- tetragonal Cs2Ag2TiS4 in P4_2/mcm, No. 132, for T = 300 K: r2SCAN+rVV10 κL along a in a single 100 nm grain 0.87 W m⁻¹ K⁻¹, b-axis κph within one 100 nm crystallite 0.87 W m⁻¹ K⁻¹, lattice thermal conductivity κL of an individual 100 nm crystallite along the c axis 0.51 W m⁻¹ K⁻¹
- tetragonal ZrWO4 in I4_1/amd, No. 141: r2SCAN+U αV/3 at 300 K 7.8 ppm/°C, average linear CTE (300–1000 K) 9.1 ppm/°C, coefficient of thermal expansion at 300 K in the full quasiharmonic approximation 8.2 ppm/°C, mean Gruneisen coefficient γ(300 K) 2.18, (∂P/∂T)_V at 300 K 6.4 MPa/K, ΔVZP/V_static 0.68 % of volume
- rhombohedral CaGe(SO4)3 in R3c, No. 161: hybrid DFT (HSE06) optical dielectric constant 2.47, optical index n 1.57, birefringence 0.002, reflectivity below the band gap 0.049, αe 17.9 Å³ per formula unit
- monoclinic Ag2CrV2S6 in C2/m, No. 12: DFT (r2SCAN) (remark: has imaginary modes; without LO-TO splitting) highest Γ-point phonon frequency 426 1/cm
- trigonal scandium(III) selenide (Sc2Se3) in P-31c, No. 163: hybrid DFT (HSE06) optical dielectric constant 7.46, optical index n 2.73, birefringence 0.102, reflectivity below the band gap 0.215, αe 20.1 Å³ per formula unit
- Cu2Mn3O8 in C2/m, at 300 K: r2SCAN+U median mean free path of heat carriers 65 nm, median speed of heat-carrying phonons 3.8 km s⁻¹, median phonon scattering time for heat-carrying modes 15 ps
- rhombohedral As2Te2S in R-3m, No. 166, electrons: r2SCAN + SOC (remark: The undoped crystal's own electrons and holes change the coefficient by 10 μV/K or more up to 10¹⁸ per cm³ at 600 K and up to 10¹⁹ at 900 K, and the second set's often at heavier doping and lower temperature too. Those values hang on the gap, and on giving electrons and holes the same relaxation time. r2SCAN usually makes a gap too narrow. HSE06 gives these bands a gap of 0.81 eV) Seebeck coefficient S at T = 300 K and doping concentration 1e+18 cm⁻³ -280 μV K⁻¹, Seebeck coefficient S at T = 300 K and doping concentration 1e+19 cm⁻³ -139 μV K⁻¹, Seebeck coefficient S at T = 300 K and doping concentration 1e+20 cm⁻³ -85 μV K⁻¹, Seebeck coefficient S at T = 300 K and doping concentration 1e+21 cm⁻³ -45 μV K⁻¹
- orthorhombic RbY(SeO3)2 in Pnma, No. 62, for T = 300 K: DFT (r2SCAN) median mean free path of heat carriers 12 nm, median speed of heat-carrying phonons 1.9 km s⁻¹, median phonon scattering time for heat-carrying modes 6.2 ps
- cubic Zn4B6O12Se in I-43m, No. 217: DFT (r2SCAN) static relative permittivity 7.7
- Al4SbAs3 in P-43m, electrons: PBEsol on HSE06 bands drift mobility at 300 K 1200 cm²/(V s), 300 K thermoelectric weighted mobility (μW) 120 cm²/(V s), diffusivity D (T = 300 K) 31 cm²/s, transport relaxation time τ at 300 K 160 fs, acoustic phonon contribution to resistivity (to the nearest 5%) 5, conductivity effective mass at 300 K 0.23 m_0
- orthorhombic Bi3InS6 in Cmc2_1, No. 36: r2SCAN+rVV10 first-neighbor distance r(In–S) 2.42 Å, first-neighbor distance r(Bi–S) 2.72 Å
- rhombohedral ZnSb2Te in R3m, No. 160: hybrid DFT (HSE06) optical dielectric constant 13.9, optical index n 3.72, birefringence 0.028, reflectivity below the band gap 0.333, αe 24.1 Å³ per formula unit
- calcite-type iron borate: hybrid DFT (HSE06) optical dielectric constant 4.42, optical index n 2.10, birefringence 0.069, reflectivity below the band gap 0.126, αe 5.73 Å³ per formula unit [measured: refractive index = 2.1 (calcite type, single crystal, at 525 nm)]
- rhombohedral Sr7CaPd2O12 in R32, No. 155: DFT (r2SCAN) optical dielectric constant 4.52, ε_ionic 9.32, optical index n 2.13, birefringence 0.062, reflectivity below the band gap 0.130, αe 41.1 Å³ per formula unit
- orthorhombic MgHgS2 in Pmc2_1, No. 26: DFT (r2SCAN) specific isochoric heat capacity cv at T = 298 K 0.314 J/(g K)
- K2SrBe2F8 in R-3m, holes: HSE06 + SOC (remark: The holes are so heavy that they may hop rather than move in bands, which the calculation assumes) Seebeck coefficient S at T = 300 K and doping concentration 1e+18 cm⁻³ 805 μV K⁻¹, Seebeck coefficient S at T = 300 K and doping concentration 1e+19 cm⁻³ 607 μV K⁻¹, Seebeck coefficient S at T = 300 K and doping concentration 1e+20 cm⁻³ 409 μV K⁻¹, Seebeck coefficient S at T = 300 K and doping concentration 1e+21 cm⁻³ 218 μV K⁻¹
- tetragonal BaRu2P2 in I4/mmm, No. 139: DFT (r2SCAN) resistivity ρa at T = 300 K 18 uOhm cm, resistivity ρc at T = 300 K 30 uOhm cm
- BaSrGaGeN in P21/m, at 600 K: r2SCAN+rVV10 κL 1.6 W m⁻¹ K⁻¹, phonon thermal conductivity of the isotopically pure crystal 1.6 W m⁻¹ K⁻¹, lattice contribution to the thermal conductivity with 100 nm grains 1.3 W m⁻¹ K⁻¹, phonon thermal diffusivity 0.96 mm²/s, constant-volume heat capacity 1.64 MJ/(m³ K), anharmonic linewidth/frequency (heat-capacity-weighted, %) 4.7
- monoclinic Sr3ZnIrO6 in C2/c, No. 15: DFT (r2SCAN) (remark: has imaginary modes; may be too low, without LO-TO splitting) max. phonon frequency 657 1/cm
- orthorhombic Sn(PO4)F in Pnma, No. 62: DFT (r2SCAN) first-neighbor distance r(P–O) 1.53 Å, first-neighbor distance r(Sn–O) 1.99 Å, first-neighbor distance r(Sn–F) 2.05 Å
- PbTi(PO4)2 in C2/c: DFT (r2SCAN) (remark: has imaginary modes) minimum phonon frequency (negative if imaginary) -13 1/cm, max. phonon frequency 1179 1/cm, highest zone-centre LO frequency 1165 1/cm
- CuMnAsO6 in P-31c: r2SCAN+U ΔEf -1.28 eV per atom
- orthorhombic Sr3Al2N4 in Pnna, No. 52, electrons: HSE06 + SOC Seebeck coefficient S at T = 900 K and doping concentration 1e+18 cm⁻³ -506 μV K⁻¹, Seebeck coefficient S at T = 900 K and doping concentration 1e+19 cm⁻³ -310 μV K⁻¹, Seebeck coefficient S at T = 900 K and doping concentration 1e+20 cm⁻³ -136 μV K⁻¹
- orthorhombic Hg2CdTe2Se in Cmc2_1, No. 36, electrons: HSE06 + SOC peak thermoelectric power factor per relaxation time at 300 K 0.63 ×10¹⁰ W/(m K² s), peak thermoelectric power factor per relaxation time at 600 K 1.9 ×10¹⁰ W/(m K² s), peak thermoelectric power factor per relaxation time at 900 K 3.7 ×10¹⁰ W/(m K² s)
- tetragonal Cu4ZrS4 in I-42m, No. 121: DFT (r2SCAN) average LO phonon energy 26 meV
- RbCdAuS2 in Pcca: r2SCAN+rVV10 root-mean-square displacement of gold atoms along a at 298 K 0.142 Å, √⟨u_b²⟩ of Au at 298 K 0.147 Å, rms thermal displacement of Au atoms parallel to c at 298 K 0.173 Å, root-mean-square displacement of sulfur atoms along a at 298 K 0.147 Å, √⟨u_b²⟩ of S at 298 K 0.151 Å, rms thermal displacement of S atoms parallel to c at 298 K 0.155 Å
- monoclinic ZrVO4F in C2/m, No. 12, electrons: HSE06 + SOC Seebeck coefficient S at T = 900 K and doping concentration 1e+18 cm⁻³ -701 μV K⁻¹, Seebeck coefficient S at T = 900 K and doping concentration 1e+19 cm⁻³ -503 μV K⁻¹, Seebeck coefficient S at T = 900 K and doping concentration 1e+20 cm⁻³ -307 μV K⁻¹, Seebeck coefficient S at T = 900 K and doping concentration 1e+21 cm⁻³ -127 μV K⁻¹
- tetragonal YBiO4 in I4_1/a, No. 88, electrons: r2SCAN + SOC Seebeck coefficient S at T = 600 K and doping concentration 1e+18 cm⁻³ -467 μV K⁻¹, Seebeck coefficient S at T = 600 K and doping concentration 1e+19 cm⁻³ -273 μV K⁻¹, Seebeck coefficient S at T = 600 K and doping concentration 1e+20 cm⁻³ -109 μV K⁻¹
- tetragonal Ca2SiB2O7 in P-42_1m, No. 113: DFT (r2SCAN) elastic constant C11 315 GPa, elastic constant C12 107 GPa, elastic constant C13 78.5 GPa, elastic constant C33 254 GPa, elastic constant C44 78.9 GPa, elastic constant C66 113 GPa
- orthorhombic Ni2SeS in Cmm2, No. 35: DFT (r2SCAN) mean on-site interatomic force constant (IFC) for Ni 135 N/m, mean on-site interatomic force constant (IFC) for Se 131 N/m, mean on-site interatomic force constant (IFC) for S 153 N/m
- CuGaAl4Se8 in P-42m: DFT (r2SCAN) elastic constant C11 70.2 GPa, elastic constant C12 41.3 GPa, elastic constant C13 30.8 GPa, elastic constant C33 65.0 GPa, elastic constant C44 32.4 GPa, elastic constant C66 46.1 GPa
- rhombohedral RbTmS2 in R-3m, No. 166, holes: r2SCAN + SOC Seebeck coefficient S at T = 900 K and doping concentration 1e+18 cm⁻³ 705 μV K⁻¹, Seebeck coefficient S at T = 900 K and doping concentration 1e+19 cm⁻³ 508 μV K⁻¹, Seebeck coefficient S at T = 900 K and doping concentration 1e+20 cm⁻³ 314 μV K⁻¹, Seebeck coefficient S at T = 900 K and doping concentration 1e+21 cm⁻³ 150 μV K⁻¹